Simulation summary

baddeleyite (zirconia), (0 1 0) surface plane, 7.9 Å thick film by DFT (LDA) -> EA 1.42 eV [observed: ZrO2 (phase not stated): electron affinity = 2.5 eV]
InAlO3 (space group P63/mmc), neutral Al vacancy, 30-atom cell, from the pure elements by DFT-PBEsol -> defect formation enthalpy ΔHf 12.02 eV
ordered Hf₀.₂₅Ti₀.₇₅N (space group C2/m) by DFT-PBE (remark: doubtful: it includes the strain energy of another functional's geometry) -> formation energy -1.75 eV/atom
InSc₂N₃ (space group Immm), carbon substituting for nitrogen (site 1 of 2), site fraction 1/15 by DFT-PBE -> ΔE_sub 3.45 eV
PbCs₂GeI₆ (space group P4/m) by TPSS -> hole conductivity effective mass (directional harmonic mean) 0.168 mₑ
Ca2NI (space group R-3m), neutral N vacancy, 28-atom cell, from the pure elements by DFT-PBE (remark: doubtful: it includes the strain energy of another functional's geometry) -> defect formation enthalpy ΔHf 3.43 eV
Zr₃HfSr₂Ba₂O₁₂ (space group P-1) by MACE-MPA-0+D3(BJ) (machine-learned potential) -> V/N 14.5 Å³ per atom
LiRbO (space group P6₃/mmc), lead substituting for lithium, site fraction 1/8 by SCAN -> largest atomic spin magnetic moment 0.426 μ_B
As₄P₃Br₃ (space group Cm), nanosheet, 1 ML by HSE06@PBE -> calculated minimum direct band gap 1.529 eV
CuCdS₂(11-20) surface (space group P3m1), 7.6 Å thick film by DFT-PBEsol -> near-Fermi-level density of states (DOS, window half-width ≈ 0.2 eV) 0.504 states/eV per atom
Ti2ZrSSe5 (space group P3m1) by PBE+D3(BJ) -> cell parameter a 3.557 angstrom, cell parameter along the c axis 17.55 angstrom
ordered In₀.₅Ga₀.₅S (space group R3m), nanosheet, 1 ML by PBE+D3(BJ) -> average nearest-neighbor distance ⟨dNN⟩ 2.447 angstrom, thickness between the outermost atoms 4.951 angstrom, cell parameter a 3.725 angstrom